With MACE-MPA-0 (machine-learned potential), we obtain for PuRu₃B₂ (No. 191) a formation enthalpy of -0.39 eV/atom.
With r2SCAN+rVV10, we obtain for C10H4Br2N4S4 (P21/c) (at 3 GPa) a directionally averaged hole effective mass (harmonic mean) of 1.036 mₑ.
With evGW0@PBEsol, we obtain for PdTeO₃ (No. 11) (+2% biaxial strain in (001), no Poisson relaxation) a theoretical lowest direct band-gap energy E_dir of 2.173 eV and a median energy of optical excitations of 6.660 eV.
With AM05, we obtain for Cd3HgS4 (R3m) (+2% biaxial strain in the (11-20) plane) a strain energy per atom of 5.948 meV atom⁻¹ and a mean in-plane stress (negative in compression) of 1.901 GPa.
Calculations on CuAlW₂O₈ (No. 164) with PBEsol yield a lowest optical phonon frequency at Γ (imaginary shown as negative) of -99.48 1/cm, an ε_∞ (isotropic average) of 4.432, a threshold energy for strong absorption (10 per micrometer) of 2.037 eV, a R at 589 nm of 23.40 %, a 589 nm refractive index of 2.708 and an extinction coefficient k at 589 nm of 0.626.
Calculations on CaPdGa (P21/c) with PBEsol yield a ρ of 5.947 g/cm^3, an average nearest-neighbour interatomic distance of 2.650 angstrom, a unit cell dimension a of 5.887 angstrom, a cell parameter along the b axis of 5.717 angstrom, a cell parameter along the c axis of 7.827 angstrom and an interaxial angle β in the conventional cell of 113.6 °.
Calculations on K2VBr6 (Fm-3m) (no spin) with optB88-vdW (remark: doubtful: it includes the strain energy of another functional's geometry) yield an energy relative to the solution obtained from ferromagnetic initial spins of 220.6 meV per V atom.
Calculations on RuRhNi2Cu8 (I4/mmm) with PBEsol yield a density of states within about 0.4 eV of the Fermi energy of 0.900 states/eV per atom, a G_Hill of 64.42 GPa, a Hill-averaged Young's modulus of 174.2 GPa, a C11 of 262.3 GPa, a C12 of 156.0 GPa and a C13 of 177.2 GPa.
Calculations on ordered Sr₀.₅Ca₀.₅NiO₂ (No. 139) with r2SCAN yield a ρ of 5.253 g/cm^3, an average nearest-neighbour interatomic distance of 2.065 angstrom, a unit cell dimension a of 5.391 angstrom, a cell parameter along the c axis of 6.725 angstrom and a mean Ni-site bond distance (CN = 4) of 1.906 angstrom.
With PBEsol+DMFT, we obtain for Co7Ir (I4/mmm) a max. long-lived d moment (PM state) of 1.368 Bohr magnetons, a largest instantaneous d-shell magnetic moment of 1.795 Bohr magnetons and a quasiparticle mass enhancement of 3.970.
With BEEF-vdW, we obtain for Ca₃ScNSb₂ (No. 71) a density of states within about 0.2 eV of the Fermi energy of 0.028 states/eV per atom.
Calculations on ordered PbSe₀.₅Te₀.₅ (No. 31) with rev-vdW-DF2 yield a volume per atom of 32.1 Å^3/atom.
Calculations on ordered WSe₀.₅Te₁.₅ (No. 6) with HSE06+D3(BJ) (remark: doubtful: it includes the strain energy of another functional's geometry) yield a formation enthalpy of -0.20 eV/atom.
Calculations on Au₂MnSiSe₄ (No. 121) with MACE-MPA-0 (machine-learned potential) yield a formation enthalpy of -0.21 eV/atom.
Calculations on MoRu8 (I4/mmm) with BEEF-vdW yield a formation enthalpy of 0.09 eV/atom.
Calculations on HfWS3Se (R3m) with HSE06+D3(BJ) yield a formation enthalpy of -1.16 eV/atom.
With HSE06, we obtain for LiGa₃ (No. 221) a volume per atom of 16.3 Å^3/atom.
With PBEsol, we obtain for Ba₂HfTaO₆ (No. 123) (+2% biaxial strain in (110), no Poisson relaxation) a density of states within about 0.2 eV of the Fermi energy of 0.241 states/eV per atom, a strain energy per atom of 14.18 meV atom⁻¹ and a mean in-plane stress (negative in compression) of 8.051 GPa.
Calculations on Mg₇P₃ (No. 186) with PBEsol yield a density of states within about 0.4 eV of the Fermi energy of 0.347 states/eV per atom.
Calculations on Au₃Sc₃S₃Te₂Se (No. 8) with HSE06 yield a theoretical lowest direct band-gap energy E_dir of 1.025 eV and a directionally averaged hole effective mass (harmonic mean) of 0.543 mₑ.
With mBEEF, we obtain for RuCoSi (P4/nmm) a magnetic moment of 0.34 μB per atom.
Calculations on Y₅NiS₄ (No. 87) with PBEsol yield a density of states within about 0.2 eV of the Fermi energy of 0.602 states/eV per atom, a G_Hill of 49.82 GPa, a Hill-averaged Young's modulus of 127.0 GPa, a C11 of 188.5 GPa, a C12 of 56.81 GPa and a C13 of 40.92 GPa.
With LAK, we obtain for Ba₂AlNbO₆ (No. 225) (remark: doubtful: it includes the strain energy of another functional's geometry) a formation enthalpy of -3.26 eV/atom.
With PBEsol, we obtain for delafossite CuCoO₂ a formation enthalpy of -0.96 eV/atom.
Calculations on Sc8AsP3Sb4 (I4/mmm) with BEEF-vdW yield a density of states within about 0.4 eV of the Fermi energy of 0.161 states/eV per atom.
Calculations on VAg₈ (No. 139) with r2SCAN yield a magnetic moment of 0.40 μB per atom.
Calculations on La₂V₂B₃ (No. 12) with r2SCAN yield a density of states within about 0.2 eV of the Fermi energy of 0.504 states/eV per atom.
With LDA, we obtain for MgNi₅ (No. 189) (remark: doubtful: it includes the strain energy of another functional's geometry) a formation enthalpy of -0.02 eV/atom.
Calculations on Nb7W6O30 (P3) with vdW-DF3-opt1 yield a volume per atom of 13.0 Å^3/atom.
With PBEsol, we obtain for SrBa2YTe4 (P2/m) a Debye characteristic temperature from elastic data of 202.4 K.
With r2SCAN, we obtain for Ti₂Cu₆B (No. 225) a ρ of 7.329 g/cm^3, an average nearest-neighbour interatomic distance of 2.163 angstrom, a unit cell dimension a of 7.618 angstrom and an avg. 1NN shell distance (Cu site) of 2.011 angstrom.
Calculations on VCu (No. 123) with M06-SX yield a density of states within about 0.2 eV of the Fermi energy of 0.485 states/eV per atom and an average Fermi velocity of 7.301 10⁵ m/s.